Task: estimate the transition-state theory on optB88-vdW//r²SCAN+rVV10 result for bis(cyclopentadienyl)cobalt adsorbed on bare tungsten(110) (slab cell with a surface area of 1.13 nm²) (remark: not checked against measurements; the adsorbed molecule has a nearly broken bond).
Answer: E_a(molecular desorption, 250 °C) in the Arrhenius rate law 3.62 eV, log10 k_des (k_des in s⁻¹) for desorption of the intact molecule at 150 °C -23.7, log10 k_des (k_des in s⁻¹) for desorption of the intact molecule at 250 °C -15.5, log10 k_des (k_des in s⁻¹) for desorption of the intact molecule at 350 °C -9.9 and log10 k_des (k_des in s⁻¹) for desorption of the intact molecule at 450 °C -5.9

Task: estimate the harmonic transition-state theory on rev-vdW-DF2 result for the reaction CH3C(CH)OH* → CH3C(C)OH* + H* on Ru/Si-terminated CsCl-type RuSi(110) (remark: this method missed its lab check on barriers).
Answer: log10 of the forward rate constant in s⁻¹ at 200 °C 11.6, log10 of the forward rate constant in s⁻¹ at 300 °C 11.8, log10 of the forward rate constant in s⁻¹ at 400 °C 12.0 and log10 of the reverse rate coefficient in s⁻¹ per surface site at 300 °C, for unit coverages of the reacting species 9.5

Q: What does RPBE on r²SCAN geometries give for vacancy-mediated Ti diffusion in MoSi2 (I4/mmm) (occupying the Mo lattice site, associated with a missing Mo atom) (remark: the same calculation in r2SCAN missed its lab check; may not be converged with the cell's size; a structure wasn't relaxed in its final electronic state; an upper bound)?
A: The extrinsic diffusion activation energy (fixed vacancy concentration) is 5.67 eV.

Task: estimate the HSE06 result for free-standing 1T-HfSe2 monolayer with Cr at the Hf site.
Answer: most stable charge state for E_F at midgap -1 e, most positive stable charge state 0.00 e and most negative thermodynamically stable charge -1 e

Q: What does ωB97X-D3(BJ) give for gaseous OsO2F2⁻ (doublet, anion of: difluorodioxoosmium)?
A: The Os–O distance (center to ligand) is 1.696 Å, the Os–F distance (center to ligand) is 1.960 Å, the F–Os–F angle is 77 deg, the narrowest F–Os–O angle is 87 deg, the largest angle subtended at Os by F and O is 164 deg and the O–Os–O angle is 110 deg.

Task: estimate the RPBE-D3//r²SCAN+rVV10 result for NbCl5 adsorbed on β-Si3N4(0001) with 6.0 NH2 and 6.0 NH per nm² (coverage 0.67 per nm², intact) (remark: not checked against measurements).
Answer: adsorbate binding energy E_b (more negative = stronger binding) -1.32 eV

Q: What does r²SCAN+rVV10//rev-vdW-DF2 give for the reaction Zr(N(CH3)2)(Cp)* → Zr(Cp)* + N(CH3)2* on Si-terminated ZrSi2(021) (axes c < a < b) (remark: the same calculation in rev-vdW-DF2 missed its lab check)?
A: The activation barrier relative to the adsorbed reactant is 0.28 eV.

Task: estimate the LDA on r²SCAN geometries result for the I1-type BSF on (0001) in Zr (P63/mmc) (remark: not checked against measurements).
Answer: planar fault energy 151 mJ/m²

Q: What does LC-ωPBE-D3(BJ)/SMD//B3LYP-D4 give for the aqueous cleavage of the Si-N bond of Si(NH2)3-NHSiH3 (a cluster model of silicon nitride) by HF with acetic acid (3 further explicit waters, etchant at 1 mol/L, its parts already together, associative path) (remark: this method missed its lab check)?
A: The G_rel of the reactant complex (RC) at 25 °C, with the infinitely separated reactants set to zero is -21.0 kJ mol⁻¹, the free energy of the Si–F bond-forming transition state TS1 relative to the isolated reactants at 25 °C is -2.9 kJ mol⁻¹, the Gibbs free energy of the first intermediate (adduct) relative to the separated reactants at 25 °C is -61.9 kJ mol⁻¹, the Gibbs free energy of the second transition state (H transfer) relative to the separated reactants at 25 °C is -44.2 kJ mol⁻¹, the G(INT2, adduct) − G(separated reactants) at 25 °C is -51.7 kJ mol⁻¹ and the free energy of the third transition state (Si-N bond breaking) with respect to the isolated reactants at 25 °C is -26.5 kJ mol⁻¹.

Q: What does ωB97M-V/SMD//B3LYP-D4 give for the second transition state in the aqueous cleavage of the Si-Si bond of SiH(OSiH3)2-SiH3 (a cluster model of silicon's native oxide) by water (3 further explicit waters, in pure water, associative path; at this point: Si-Si breaks)?
A: The Wiberg bond order (WBO) of the silicon–silicon bond to the leaving group is 0.31, the IAO partial charge of the central Si is 1.55 e and the charge of the departing Si atom in the intrinsic atomic orbital basis is -0.20 e.

Q: What does r²SCAN+rVV10 give for a surface Ti atom (bonded to 8 Si, and to O of the adsorbate; level with the adsorbate-free surface's top heavy atom) beside intact adsorbed H2O on bare C54-TiSi2(001) (coverage 0.64 per nm²) (remark: the thin slab distorts; the surface is metastable, as it has a lower form)?
A: The d_min(Ti–Si) is 2.56 Å, the longest Ti-Si bond distance is 2.91 Å and the r(Ti_surf–O_ads) is 2.20 Å.

Task: estimate the r²SCAN+rVV10 result for zinc- and germanium-codoped wurtzite AlN, with 4.17% and 4.17% of cation sites occupied, respectively (σ = 0, single SQS configuration, Al44Zn2Ge2N48).
Answer: density (ρ) 3.534 g cm⁻³, effective polar-mode frequency perpendicular to the c-axis 665 1/cm and effective polar phonon frequency along the c axis 613 1/cm

Q: What does HSE06 on r²SCAN geometries give for an O atom (bonded to 4 In; to 3 In without the defect; 3.18 Å from the defect) at an O vacancy (charge 0; the missing O was bonded to 1 In, 1 Ga and 1 Zn; nearest metals Zn at 1.6 Å, Ga at 1.8 Å, In at 2.5 Å, Zn at 2.6 Å and In at 3.1 Å) in amorphous InGaZnO4 of low density (5.24 g/cm³) (remark: such values missed their lab check; a learned potential made the glass)?
A: The C_Q(¹⁷O) is -4.06 MHz.

Task: estimate the HSE06 on r²SCAN geometries result for an O atom (bonded to 3 In; 2.42 Å from the defect) at interstitial H (charge +1; as a hydroxyl; nearest metals In at 2.5 Å, In at 2.6 Å, In at 2.7 Å, In at 2.8 Å and In at 3.0 Å) in amorphous-phase In2O3 (remark: such values missed their lab check; a learned potential made the glass).
Answer: C_Q(¹⁷O) 5.47 MHz

Q: What does optB88-vdW//rev-vdW-DF2 give for the process that consumes Ir(CH2CHCH2)3(g) and 18 H2O(g) and evolves 9 CO2(g) and 51/2 H2(g) per atom of solid iridium deposited (remark: this method missed its lab check, putting depositions too far uphill)?
A: The ZPE-uncorrected reaction energy (electronic energies only) is 6.16 eV, the Gibbs free energy of reaction at 200 °C and 1 bar partial pressure of each gas is -6.21 eV, the Gibbs free energy of reaction at 300 °C and 1 bar partial pressure of each gas is -7.85 eV and the Gibbs free energy of reaction at 400 °C and 1 bar partial pressure of each gas is -9.57 eV.

Task: estimate the CCSD(T) with measured sublimation enthalpies result for the reaction MoO2Cl2(g) + 3 CH3OH(g) → Mo(s) + 3 HCHO(g) + 2 HCl(g) + 2 H2O(g).
Answer: ΔH_rxn(298 K) 2.19 eV

Task: estimate the RPBE//rev-vdW-DF2 result for cyclo[CH2CH2CH2CH2CH]_ads → cyclo[CH2CH2CH2CHCH]_ads + H_ads at the nickel (111) surface (remark: not checked against measurements).
Answer: reaction energy at infinite separation of the adsorbed species -0.39 eV

Q: What does transition-state theory on ωB97M-V//r²SCAN+rVV10 give for the reaction O-H* + Hf(OtBu)4 → O-Hf(OtBu)3* + tBuOH (Hf(OtBu)4 = tetrakis(tert-butoxo)hafnium) at a full inhibitor layer of bis(dimethylamino)dimethylsilane (bound by SiMe2(NMe2)2 + H* → SiC4H12N* + C2H7N; 1.7 per nm²), less one molecule per cell, on OH-terminated amorphous HfO2 (6.7 OH nm⁻²) (cell footprint 1.19 nm², gas pressure set to 10 Pa) (remark: not checked against measurements; crowded by its periodic images; one patch of a glass that a learned potential made; with estimated vibrations)?
A: The common logarithm of the net per-site reaction rate in s⁻¹ at 150 °C, competition from other reactions ignored is 4.1, the common logarithm of the net per-site reaction rate in s⁻¹ at 250 °C, competition from other reactions ignored is 3.8 and the common logarithm of the net per-site reaction rate in s⁻¹ at 350 °C, competition from other reactions ignored is 2.2.

Task: estimate the PBEsol on r²SCAN+rVV10 geometries result for the (010) 180° DW in polar Pca21-phase Hf0.875Ce0.125O2 (tetragonal pattern uninterrupted at the wall, in-register polar layers, 216-site random-alloy model, one configuration only) (remark: not checked against measurements).
Answer: DW energy 289 mJ/m² and mean barrier for the wall to move one step, held flat (with oxygen staying in its cation tetrahedron) 28 mJ/m²

Q: What does r²SCAN+rVV10//rev-vdW-DF2 give for dissociation of adsorbed AlH2(N(CH3)2) into adsorbed AlH2 and adsorbed N(CH3)2 on Al/Rh-terminated RhAl(110) (remark: the same calculation in rev-vdW-DF2 missed its lab check)?
A: The activation barrier relative to the adsorbed reactant is 0.93 eV and the E_TS relative to the gas-phase reactant is -2.76 eV.

Task: estimate the RPBE on r²SCAN+rVV10 geometries result for single Ir atom on freestanding 1T-SnS2 monolayer with two S vacancies at nearest sites on opposite faces (remark: not checked against measurements).
Answer: trans-sheet penetration energy barrier measured from the as-landed position 2.20 eV

Task: estimate the r²SCAN+rVV10 result for a surface Si atom (bonded to 3 Co and 3 Si, and to F of the adsorbate; 0.2 Å below the adsorbate-free surface's top heavy atom; one of 3 alike) beside reacted ClF3 (split into Cl (on Si) and 3 × F (on Si)) on (111)-oriented CoSi2 with a bare surface ending in the atomic planes Si, Co, Si (areal coverage of 0.91 per square nanometer) (remark: other products may be lower).
Answer: d_min(Si–Co) 2.36 Å, longest Si-Co bond distance 2.39 Å, shortest Si–Si bond 2.50 Å, Si-Si bond length (max) 2.52 Å and r(Si_surf–F_ads) 1.60 Å

Q: What does r²SCAN+rVV10 give for the reaction Al-O + H2O → Al-OH + H-O of one molecule with one Al-O bond in amorphous Al3O3N (at one 1.77 Å bond picked for a low product, with the attacked Al bonded to 3 O and 1 N, and the leaving O to 3 Al at angles of 92° and 134° to the bond, in the product) (remark: a learned potential made the glass; other bonds change too; the molecule splits at another bond first)?
A: The distance between the attacked Al and the leaving O is 2.97 Å, the interatomic distance from the attacked Al center to the O of the reacting molecule is 1.77 Å, the distance of the transferred hydrogen atom from the molecule's oxygen atom is 2.56 Å and the internuclear distance r from the migrating H to the leaving-group O is 0.97 Å.

Task: estimate the r²SCAN+rVV10 result for the band of the C-H stretch of CH3 bonded to N (2 modes per cell) at the reacting site before the step O-H* + O-SiMe2(NMe2)* → (O)2SiMe2* + HNMe2 (earlier: SiMe2(NMe2)2 binds at O-H and loses NMe2 as HNMe2) on amorphous SiO2 with 4.1 OH per nm² (1.5 nm² cell) (remark: not checked against measurements; one small patch, and a learned potential made the glass).
Answer: surface-normal component of the infrared intensity per cell 13 km/mol

Q: What does r2SCAN give for Y migration by the vacancy mechanism in wurtzite AlN (P63mc) (path: the lowest for long-range travel within one plane, on Al's site, paired with a vacancy of Al, charge -3) (remark: a rival form or path lies close; not checked against measurements)?
A: The activation energy for migration under hydrostatic strain, volume change -1.5% is 2.852 eV, the activation energy for migration under hydrostatic strain, volume change +1.5% is 2.859 eV, the migration energy at -2% biaxial strain in the (001) plane is 2.391 eV, the migration energy at +2% biaxial strain in the (001) plane is 3.211 eV, the lowest migration barrier over all orientations with uniaxial stress along [100] giving -1% strain is 2.681 eV and the lowest migration barrier over all orientations with uniaxial stress along [100] giving +1% strain is 2.872 eV.

Task: estimate the optB88-vdW//rev-vdW-DF2 result for MoI3 (P63/mcm) (remark: not checked against measurements; has imaginary modes; open d shells are described poorly without a U).
Answer: free energy of formation at 200 °C from solid molybdenum and I2 gas at 1 bar, with harmonic phonons -0.268 eV/atom, free energy of formation at 300 °C from solid molybdenum and I2 gas at 1 bar, with harmonic phonons -0.211 eV/atom and free energy of formation at 400 °C from solid molybdenum and I2 gas at 1 bar, with harmonic phonons -0.155 eV/atom

Q: What does r2SCAN give for L10 CuAu (P4/mmm) (remark: not checked against measurements; the lattice has imaginary phonons at 295 K in one or more functionals)?
A: The S_F,open/S_F,total is 100 %.

Q: What does transition-state theory with Eckart tunneling on ωB97M-V//ωB97X-D3(BJ) give for the gas-phase reaction RuO4 + SiCl(OSiH3)3 → RuO3(OSi(OSiH3)3)Cl (second reactant: a molecular model of a chloride; surface modeled: silica) (remark: not checked against measurements)?
A: The log10(k_∞/cm³ molecule⁻¹ s⁻¹) at 100 °C is -34.9, the log10(k_∞/cm³ molecule⁻¹ s⁻¹) at 200 °C is -30.9, the log10(k_∞/cm³ molecule⁻¹ s⁻¹) at 300 °C is -28.2 and the log10(k_∞/cm³ molecule⁻¹ s⁻¹) at 400 °C is -26.3.

Task: estimate the r2SCAN result for a free-standing wire, 0.49 nm across and running along [110], of RuAl (Pm-3m) (wire stoichiometry Al3Ru3, 6 atoms in the 1D unit cell) (remark: partly reconstructed from the ideal cut; magnetic here, unlike the bulk, perhaps spuriously; functionals differ widely on its moments; its moments gain little, and may vanish with more k-points).
Answer: maximum magnetic moment per atomic site 0.60 μ_B, minimum atomic magnetic moment m_min (negative when opposite to the largest moment) -0.37 μ_B and net magnetic moment per 6-atom cell (sum of atomic moments) 0.52 μ_B

Task: estimate the harmonic transition-state theory on rev-vdW-DF2 result for loss of the cyclo-C(CH2CH2)CHCHCHCHCH ligand from Ru(cyclo-C(CH2CH2)CHCHCHCHCH)(CH2CHCHCH2)* to the Ru(10-15) surface, leaving Ru(CH2CHCHCH2)* (remark: this method missed its lab check on barriers; the barrier may be too low, as DFT didn't follow the whole path).
Answer: log10 of the reverse rate coefficient in s⁻¹ per surface site at 300 °C, for unit coverages of the reacting species 6.6

Task: estimate the HSE06 on r²SCAN+rVV10 geometries result for polar Pca2₁ ZrO2 containing Mg on 3.12% of cation sites together with compensating O-site vacancies on 1.56% of O sites ((001) thin film, in-plane biaxial strain 0%, one Zr31MgO63 quasirandom supercell, homogeneous ferroelectric switching along the polar/spacer layer-exchange path).
Answer: calculated bandgap energy (at the transition state) 5.42 eV

Task: estimate the HSE06 result for the vacancy–vacancy complex (V_Ti–V_O) in antiferrodistortive SrTiO3 (charge -1, spin 1/2, on the O site with 4 Sr and 2 Ti at a mean 2.49 Å, about C1 symmetry, nucleus: O with 2 Ti at 1.88 to 2.08 Å and 2 Sr at 2.74 to 2.75 Å, 2.32 Å from the atom with the most spin) (remark: this charge is never the stable one; some of the distortion may be the host's own).
Answer: ¹⁷O isotropic hyperfine coupling constant -45.7 MHz, electron–nuclear dipolar coupling constant T for ¹⁷O (A∥ = A_iso + 2T) -39.4 MHz, ¹⁷O quadrupolar coupling constant C_Q -3.13 MHz, electric field gradient asymmetry parameter 0.43, spin-up minus spin-down electron count in the atom's Voronoi cell 0.239 electrons and s-projected spin magnetization within the atom's PAW sphere 0.007 electrons